[PBEsol on HSE06 geometries] diamond cubic Si, interstitial chromium atom paired with a substitutional aluminum dopant, charge 0, spin 5/2, about C3v symmetry, nucleus: Si with 3 Si at 2.34 to 2.39 Å, 1 Al at 2.48 Å and 1 Cr at 2.73 Å, 2.73 Å from the atom with the most spin, mean of 3 alike (remark: the isotropic part lacks core polarization): Si-29 contact hyperfine constant = 1.74 MHz, anisotropic ²⁹Si hyperfine constant b (A∥ = a + 2b) = -1.89 MHz